Computed values

According to PBEsol on HSE06 geometries, the nitrogen-nitrogen pair (NO–NO) in sapphire (alumina) (charge +1, spin 1/2, about C1 symmetry, nucleus: Al with 5 O at 1.84 to 1.98 Å and 1 N at 2.00 Å, 2.83 Å from the atom with the most spin) (remark: the isotropic part lacks core polarization) has a ²⁷Al Fermi contact coupling A$_{iso}$ of 67.2 MHz and a ²⁷Al anisotropic hyperfine constant b (A∥ = a + 2b) of 6.62 MHz. According to RPBE, F2 adsorbed on bare C54-TiSi2(001) (coverage 0.64 per nm², reacted: split into 2 × F (on Ti), 1 F-F bond opened) (remark: the thin slab distorts; the surface is metastable, as it has a lower form) has a d$_{min}$(F_ads-Ti_surf) of 1.82 Å. At the B2GP-PLYP-D3(BJ)//ωB97X-D3(BJ) level, the gas-phase dissociative electron attachment e⁻ + BeMe → Be + CH3⁻ (remark: not checked against measurements) shows a thermodynamic threshold energy at 0 K of 2.28 eV. According to RPBE, Ir/Pt(2 ML)/Ir(111) with the overlayer pseudomorphic, single adatom (remark: not checked against measurements; functionals disagree on its spin; the added element's arrangement is assumed) has a minimum activation energy for surface diffusion by hopping of 0.209 eV. According to optB88-vdW//rev-vdW-DF2, Ir(CH$_{2}$CHCH$_{2}$) on the silicon-terminated IrSi(011) surface, Miller index referred to axes b < a < c (remark: the same calculation in rev-vdW-DF2 missed its lab check) has a formation energy referenced to solid Ir and gas-phase CH$_{4}$ and H$_{2}$ of 2.36 eV. At the RPBE on r2SCAN geometries level, a ruthenium interstitial (Ru$_\text{i}$) in titanium nitride (TiN) in Fm$\bar{3}$m, No. 225 (remark: not checked against measurements) shows a solution energy of Ru relative to bulk Ru of 8.94 eV. At the RPBE//rev-vdW-DF2 level, the reaction Ru(acac)2(CO)2* → Ru(acac)2(CO)* + CO* on Al-terminated RuAl(100) (acac: acetylacetonate) (remark: this method puts whole depositions too far uphill) shows a ΔE$_{rxn}$ (species adsorbed separately) of -1.23 eV. At the PBE0-D3(BJ)//ωB97X-D3(BJ) level, the appearance of H⁺ from gaseous H$_{2}$O under electron impact (co-products: OH + 2 e⁻) (remark: not checked against measurements) shows a thermodynamic threshold energy at 0 K of 18.51 eV. At the r2SCAN+rVV10 level, CF$_{4}$ on Si(100)-(2×1) with each dimer atom capped by a single Cl (molecular adsorbate, areal density 0.85 nm⁻²) (remark: not checked against measurements) shows an adsorption energy, negative when adsorption is favourable of -0.16 eV. At the ωB97M-V/SMD//B3LYP-D4 with no outer waters level, the aqueous conversion of [ZnBr(H2O)5]⁺ (octahedral, singlet) to [ZnBr(H2O)3]⁺ (tetrahedral, singlet) (balanced with H2O(l)) (remark: not checked against measurements) shows a standard Gibbs energy difference (products − reactants) at 25 °C of 1.5 kJ mol⁻¹. According to PBE0-D3(BJ)//ωB97X-D3(BJ), the gas-phase dissociative electron attachment e⁻ + BF3(SMe2) → BF2(SMe2) + F⁻ (remark: not checked against measurements) has a thermodynamic threshold energy at 0 K of 3.74 eV. According to r2SCAN+rVV10//rev-vdW-DF2, the reaction Ru(dmpd)* + H* → Ru* + Hdmpd* on Ru(0001) (Hdmpd: 2,4-dimethyl-1,3-pentadiene, dmpd: 2,4-dimethylpentadienyl) (remark: the same calculation in rev-vdW-DF2 missed its lab check; the saddle is only one stage's, and another may be higher; DFT didn't follow the whole path) has an activation barrier from reactants adsorbed at infinite separation of 1.37 eV. At the r2SCAN+rVV10 level, a free-standing (111) film of 5 cation layers cut from polar orthorhombic (Pca21) HfO2 (polar axis c, 1×2 cell, with 3 × (F⁻ added on the positive face and O replaced by F on the negative face) per 90 Å² cell) (remark: not checked against measurements) shows a mean M–(μ_4-O) bond distance on the face with positive bound charge of 2.17 Å and a mean Bader charge of 4-coordinate oxygen at the positively polarised face of -1.33 e. At the DD-PBE0 level, N occupying the oxygen site in underdense a-InGaZnO$_{4}$ (ρ = 5.53 g cm⁻³) (on O site, pre-defect bond distances 1.87 Å to Ga and 2.11/2.24/2.42 Å to In, E$_{C}$ − E$_{F}$ = 0, w.r.t. ½N$_{2}$ and ½O$_{2}$) (remark: a learned potential made the glass; not checked against measurements, and a related check on crystals missed; a single hole may be bound too weakly; one site in one model) shows a formation energy in charge state 0 of 4.92 eV. At the LAK on r2SCAN geometries level, an O atom (bonded to 3 Ga at 1.87 to 2.03 Å) in amorphous In-Ga-O with In:Ga = 1:5 (defect-free quenched configuration #1) (remark: such values missed their lab check; a learned potential made the glass) shows a ¹⁷O C_Q of 5.92 MHz. According to HISS, Cl on O's site in amorphous In-Ga-Zn oxide (In:Ga:Zn = 1:1:2) (at an O site originally bonded to Zn at 1.97 Å, Zn at 2.07 Å, In at 2.13 Å, In at 2.29 Å, Fermi level at the conduction band minimum, against ½Cl2 and ½O2) (remark: a learned potential made the glass; not checked against measurements; one site in one model) has a formation energy in charge state +1 of 2.08 eV. At the RPBE + Boltzmann transport with electron-phonon scattering level, nickel disilicide (NiSi$_{2}$) in Fm$\bar{3}$m, No. 225 (remark: the same calculation in r2SCAN missed its lab check on Hall coefficients for a constant mean free path) shows an ordinary R$_{H}$ at 295 K (low-field limit, negative if electron-like) of 2.05 ×10⁻¹⁰ m³/C and a lattice-scattering-limited Hall mobility at 295 K of 18 cm² V⁻¹ s⁻¹. According to r2SCAN, interstitial O in 4H-SiC in P63mc (in its lowest form at each charge) (remark: not checked against measurements) has a trace of the relaxation volume tensor for q = +1, E$_{F}$ at the VBM of 10.2 Å^3, an Ω$_{rel}$ for q = +1 with E$_{F}$ at the conduction-band minimum of 10.6 Å^3, a strain derivative of the defect formation energy, dE_f/dε, for biaxial tension in the (001) plane, q = +1, E$_{F}$ at the VBM of -295 meV/%, a strain sensitivity of the defect formation energy under [100] uniaxial tensile stress, signed minimum over orientations (q = +1, Fermi level at VBM) of -175 meV/% and an upper limit over orientations of the formation energy vs. tensile strain slope, uniaxial stress along [100], charge +1, Fermi energy at the valence band edge of -4 meV/%. At the rev-vdW-DF2 level, the band of the symmetric Si-O stretch of O bonded to C and Si (mixed with the motion of the slab's own bonds; the lower in wavenumber of 2 such; one mode per cell) at the reacting site after the step O-H* + SiPh(OMe)3 → O-SiPh(OMe)2* + MeOH on OH-terminated α-cristobalite SiO$_{2}$(101) with 4.9 single Si-OH groups per nm² (1.6 nm² surface cell) (remark: not checked against measurements; the product may have lower forms; less sure, as it couples to atoms that were held) shows an integrated IR absorption intensity per cell, polarised along the surface normal of 0.1 km/mol. At the PBEsol level, an isolated rhodium adatom at a B step on Rh(111) shows a d(Rh)_min at the bottom of the step of 2.51 Å, an atoms-in-molecules (Bader) charge at the step foot of -0.02 e and an unsigned Hirshfeld atomic spin moment at the foot of the step of 0.00 Bohr magnetons. According to transition-state theory on rev-vdW-DF2//r2SCAN+rVV10 (no better than guessing on published processes), the initial uptake of tricarbonyl(trimethylenemethane)ruthenium after the inhibitor (dimethylamino)trimethylsilane (100 Pa; a layer with a one-molecule gap in each cell wherever it stays) on bare Ru(0001) versus amorphous Si3N4 with 4.3 F and 4.3 NH per nm² (p$_{precursor}$ = 10 Pa) (remark: this method missed its lab check on sticking probabilities; first steps on ideal surfaces, not a film's selectivity; one patch of a glass that a learned potential made; the limits are for a further step that takes 1 s or no time; the slab has a lower form; this approach missed its lab check on selectivity; uptake on Ru(0001) may be too high; uptake on fluorinated Si3N4 may be too low) has a lower limit of log10 of the uptake rate on Ru(0001) over that on fluorinated Si3N4 (250 °C) of 13.3, a lower limit of log10 of the uptake rate on Ru(0001) over that on fluorinated Si3N4 (350 °C) of 11.9, a upper limit of log10 of the uptake rate on Ru(0001) over that on fluorinated Si3N4 (250 °C) of 16.2 and a upper limit of log10 of the uptake rate on Ru(0001) over that on fluorinated Si3N4 (350 °C) of 15.1. At the harmonic transition-state theory on rev-vdW-DF2 level, Mo(CH$_{2}$CHCH$_{2}$)$_{4}$* + H* → Mo(CH$_{2}$CHCH$_{2}$)$_{3}$* + CH$_{3}$CHCH$_{2}$* on Mo(110) (remark: this method missed its lab check on barriers; a lower path, on which other bonds change too, may exist; only an estimate, as no saddle converged; further bonds break past the saddle) shows a base-10 logarithm of the per-site forward rate constant in s⁻¹ at 200 °C and unit coverages of -3.5, a base-10 logarithm of the per-site forward rate constant in s⁻¹ at 300 °C and unit coverages of -0.4, a base-10 logarithm of the per-site forward rate constant in s⁻¹ at 400 °C and unit coverages of 1.8 and a log10 of the reverse reaction rate per site in s⁻¹ at unit coverages and 300 °C of -32.5. According to LAK on r2SCAN geometries, an In atom (bonded to 5 O; to 6 O without the defect; 3.27 Å from the defect) at an O vacancy holding two H (charge +2; as one H on metal and a hydroxyl; the missing O was bonded to 2 In and 1 Ga; nearest metals Ga at 1.7 Å, In at 2.1 Å, Zn at 3.2 Å, In at 3.3 Å and Zn at 3.4 Å) in a-In–Ga–Zn–O with cation ratio In:Ga:Zn = 5:1:6 (remark: such values missed their lab check, which had only other elements; a learned potential made the glass) has a ¹¹⁵In C_Q of -338 MHz. At the HSE06 on r2SCAN geometries level, a Zn atom (neighbours O at 1.92, 1.96 and 1.97 Å; H at 1.68 and 1.78 Å; nearest metal Ga at 3.10 Å; 1.68 Å from the defect) at an O vacancy holding two H (charge +1; as two H on metals; the missing O was bonded to 2 Ga and 1 Zn; nearest metals Ga at 2.0 Å, Zn at 2.0 Å, Ga at 2.4 Å, Zn at 3.1 Å and Ga at 3.2 Å) in amorphous Ga-Zn-O with Ga:Zn = 1:1 (remark: a learned potential made the glass; the structure isn't a minimum in HSE06; the isotropic part lacks core polarization; this form is never the stable one in HSE06) shows a zinc-67 isotropic hyperfine constant of -36.4 MHz, a principal ⁶⁷Zn hyperfine coupling constant of smallest magnitude of -25.4 MHz, an intermediate-magnitude ⁶⁷Zn A-tensor principal component of -36.2 MHz and a principal ⁶⁷Zn hyperfine coupling constant of largest magnitude of -47.7 MHz.